Computed values

1. MgAu$_{6}$Zn$_{6}$ [P6/mmm, no. 191]: r2SCAN meta-GGA absolute value of the nuclear quadrupole coupling constant of zinc 7.37 MHz, highest Zn NQR frequency 2.21 MHz